Task: estimate the r²SCAN, against HSE06's band edges result for the Li<sub>Be</sub> defect in orthorhombic ZnBeS<sub>2</sub> (No. 33).
Answer: depth ΔE of the deepest defect level from the closer of E<sub>c</sub> and E<sub>v</sub> 0.50 eV and dopant acceptor level above the VBM 0.50 eV

Q: What does r²SCAN+rVV10 give for orthorhombic CrOCl (No. 59)?
A: The theoretical density is 3.64 g/cm³, the energy above the convex hull of competing phases is 29 meV atom⁻¹ and the cohesive energy (E<sub>coh</sub>) is 4.70 eV per atom.
Experiment gives it a density of 3.5 g/cm³.

Task: estimate the r²SCAN result for hexagonal MgTiO<sub>2</sub> (0001) (No. 194).
Answer: WF 4.17 eV

Q: What does r²SCAN give for orthorhombic Gd<sub>3</sub>Pt (No. 62) (remark: the magnetic order is undecided)?
A: The magnetization M is 5.95 μB per atom.

Task: estimate the r²SCAN+rVV10, against HSE06's band edges result for the H<sub>i</sub> defect in rhombohedral Ba<sub>2</sub>AsI (No. 166).
Answer: donor depth below E<sub>c</sub> 0.55 eV, E<sub>A</sub> − E<sub>V</sub> 1.26 eV and depth ΔE of the deepest defect level from the closer of E<sub>c</sub> and E<sub>v</sub> 0.55 eV

Q: What does r²SCAN+U give for rhombohedral Sr<sub>2</sub>NiZrO<sub>6</sub> (No. 148)?
A: The average volume per atom is 12.1 Å³ per atom.

Task: estimate the r²SCAN result for face-centered cubic Pb (110).
Answer: WF 3.62 eV
Measurements on Pb (Fm-3m) find a work function of 4 eV (photoelectric).

Task: estimate the VASP (PBEsol with hybrid band edges) result for 4H-SiC, doped with 10^17 cm⁻³ Ga, grown at 1550 °C with anion share 0.8.
Answer: log10 p (cm^-3) 14.43, log10 of the solubility limit in cm⁻³ 18.06 and supersaturation Δμ -0.608 eV

Task: estimate the r²SCAN+rVV10 result for cubic V<sub>3</sub>AlH (111) (No. 221).
Answer: surface energy γ 2.53 J/m²

Q: What does r²SCAN give for rhombohedral CsMgH<sub>3</sub> (No. 166)?
A: The theoretical density is 3.20 g/cm³, the energy above the convex hull of competing phases is -1 meV atom⁻¹ and the cohesive energy (E<sub>coh</sub>) is 2.21 eV per atom.

Task: estimate the VASP (PBE, initial state) result for the Si–Si(O)(O) dimer terminated by H (left) and OH (right).
Answer: shift of the oxygen 1s core level -0.04 eV, Si 2p binding energy shift of the left atom -0.08 eV and ΔBE(Si 2p, right atom) 1.51 eV

Task: estimate the the study of doping limits (r²SCAN, against HSE06's band edges) result for Cs2SnO3 (Cmcm).
Answer: p-type doping limit above the VBM 0.83 eV and n-type dopability limit below the conduction-band minimum (CBM) 0.22 eV

Task: estimate the r²SCAN result for MgZr4C2N3 (P3m1).
Answer: magnetization M 0.00 μB per atom

Q: What does r²SCAN give for rhombohedral Ba<sub>3</sub>AlSnF<sub>5</sub> (No. 160)?
A: The average volume per atom is 22.3 Å³ per atom.

Q: What does HSE06 give for hexagonal BaAuSb (No. 194)?
A: The calculated band gap E<sub>g</sub> is 0.00 eV.

Task: estimate the band alignment in G0W0 (on r²SCAN's bands) result for tetragonal NaAg<sub>2</sub>TaS<sub>4</sub> (001) (No. 121).
Answer: G₀W₀ ionisation potential (IP) 7.11 eV and electron affinity χ at the G_0W_0 level 4.17 eV